DFT results

With binary-encounter-Bethe (BEB) theory on Hartree-Fock orbitals with an ωB97M-V threshold, we obtain for gaseous MgCp(NCO) (name: (cyclopentadienyl)(isocyanato)magnesium) (remark: not checked against measurements) an electron-impact TICS at 10 eV of 0.221 Å², an electron-impact TICS at 12 eV of 1.08 Å², an electron-impact TICS at 15 eV of 2.50 Å², an electron-impact TICS at 20 eV of 5.69 Å², an electron-impact TICS at 30 eV of 10.9 Å² and an electron-impact TICS at 50 eV of 15.4 Å².
With binary-encounter-Bethe (BEB) theory on Hartree-Fock orbitals with an ωB97M-V threshold, we obtain for gaseous RuF2(CO) (name: carbonyldifluororuthenium) (remark: not checked against measurements; Hartree-Fock's electronic state may differ from DFT's) an electron-impact TICS at 10 eV of 0.00236 Å², an electron-impact TICS at 12 eV of 0.0752 Å², an electron-impact TICS at 15 eV of 0.335 Å², an electron-impact TICS at 20 eV of 1.53 Å², an electron-impact TICS at 30 eV of 4.24 Å² and an electron-impact TICS at 50 eV of 7.02 Å².
With binary-encounter-Bethe (BEB) theory on Hartree-Fock orbitals with an ωB97M-V threshold, we obtain for gaseous AgCl(CNMe) (name: chloro(methyl isocyanide)silver) (remark: not checked against measurements; Hartree-Fock's electronic state may differ from DFT's) an electron-impact TICS at 10 eV of 0.311 Å², an electron-impact TICS at 12 eV of 1.30 Å², an electron-impact TICS at 15 eV of 2.82 Å², an electron-impact TICS at 20 eV of 5.68 Å², an electron-impact TICS at 30 eV of 9.92 Å² and an electron-impact TICS at 50 eV of 13.5 Å².
With binary-encounter-Bethe (BEB) theory on Hartree-Fock orbitals with an ωB97M-V threshold, we obtain for gaseous Se(OH) (name: hydroxoselenium) (remark: not checked against measurements) an electron-impact TICS at 10 eV of 0.0946 Å², an electron-impact TICS at 12 eV of 0.550 Å², an electron-impact TICS at 15 eV of 1.26 Å², an electron-impact TICS at 20 eV of 2.47 Å², an electron-impact TICS at 30 eV of 4.15 Å² and an electron-impact TICS at 50 eV of 5.44 Å².
With binary-encounter-Bethe (BEB) theory on Hartree-Fock orbitals with an ωB97M-V threshold, we obtain for gaseous As(OEt)3 (name: triethoxyarsine) (remark: not checked against measurements) an electron-impact TICS at 10 eV of 0.0783 Å², an electron-impact TICS at 12 eV of 0.364 Å², an electron-impact TICS at 15 eV of 1.86 Å², an electron-impact TICS at 20 eV of 6.45 Å², an electron-impact TICS at 30 eV of 14.1 Å² and an electron-impact TICS at 50 eV of 21.0 Å².
Calculations on gaseous IrI3 (name: iridium triiodide) with binary-encounter-Bethe (BEB) theory on Hartree-Fock orbitals with an ωB97M-V threshold (remark: not checked against measurements; its ionization threshold is unsure; Hartree-Fock's electronic state may differ from DFT's; a ground state's spin is unsure) yield an electron-impact TICS at 10 eV of 0.796 Å², an electron-impact TICS at 12 eV of 2.78 Å², an electron-impact TICS at 15 eV of 6.35 Å², an electron-impact TICS at 20 eV of 11.6 Å², an electron-impact TICS at 30 eV of 17.4 Å² and an electron-impact TICS at 50 eV of 20.8 Å².
Calculations on gaseous WO2I (name: iododioxotungsten) with binary-encounter-Bethe (BEB) theory on Hartree-Fock orbitals with an ωB97M-V threshold (remark: not checked against measurements; Hartree-Fock's electronic state may differ from DFT's) yield an electron-impact TICS at 10 eV of 0.0264 Å², an electron-impact TICS at 12 eV of 0.327 Å², an electron-impact TICS at 15 eV of 1.61 Å², an electron-impact TICS at 20 eV of 4.15 Å², an electron-impact TICS at 30 eV of 7.56 Å² and an electron-impact TICS at 50 eV of 10.2 Å².
Calculations on gaseous TeBr (name: tellurium monobromide) with binary-encounter-Bethe (BEB) theory on Hartree-Fock orbitals with an ωB97M-V threshold (remark: not checked against measurements) yield an electron-impact TICS at 10 eV of 0.343 Å², an electron-impact TICS at 12 eV of 1.09 Å², an electron-impact TICS at 15 eV of 2.85 Å², an electron-impact TICS at 20 eV of 5.22 Å², an electron-impact TICS at 30 eV of 7.82 Å² and an electron-impact TICS at 50 eV of 9.24 Å².
With binary-encounter-Bethe (BEB) theory on Hartree-Fock orbitals with an ωB97M-V threshold, we obtain for gaseous AlHBr (name: bromohydridoaluminium) (remark: not checked against measurements) an electron-impact TICS at 10 eV of 0.365 Å², an electron-impact TICS at 12 eV of 0.834 Å², an electron-impact TICS at 15 eV of 2.29 Å², an electron-impact TICS at 20 eV of 4.48 Å², an electron-impact TICS at 30 eV of 6.79 Å² and an electron-impact TICS at 50 eV of 8.01 Å².
With binary-encounter-Bethe (BEB) theory on Hartree-Fock orbitals with an ωB97M-V threshold, we obtain for gaseous MgH(NH2) (name: amidohydridomagnesium) (remark: not checked against measurements) an electron-impact TICS at 10 eV of 0.181 Å², an electron-impact TICS at 12 eV of 0.756 Å², an electron-impact TICS at 15 eV of 1.79 Å², an electron-impact TICS at 20 eV of 3.34 Å², an electron-impact TICS at 30 eV of 5.10 Å² and an electron-impact TICS at 50 eV of 6.20 Å².
Calculations on gaseous Rh(SiH3)(CO)2 (name: dicarbonyl(silyl)rhodium) with binary-encounter-Bethe (BEB) theory on Hartree-Fock orbitals with an ωB97M-V threshold (remark: not checked against measurements; Hartree-Fock's electronic state may differ from DFT's) yield an electron-impact TICS at 10 eV of 0.341 Å², an electron-impact TICS at 12 eV of 0.952 Å², an electron-impact TICS at 15 eV of 2.61 Å², an electron-impact TICS at 20 eV of 5.38 Å², an electron-impact TICS at 30 eV of 10.0 Å² and an electron-impact TICS at 50 eV of 13.8 Å².
With binary-encounter-Bethe (BEB) theory on Hartree-Fock orbitals with an ωB97M-V threshold, we obtain for gaseous ZnF(acac) (name: (acetylacetonato)fluorozinc) (remark: not checked against measurements) an electron-impact TICS at 10 eV of 0.104 Å², an electron-impact TICS at 12 eV of 0.399 Å², an electron-impact TICS at 15 eV of 1.08 Å², an electron-impact TICS at 20 eV of 3.78 Å², an electron-impact TICS at 30 eV of 8.74 Å² and an electron-impact TICS at 50 eV of 13.8 Å².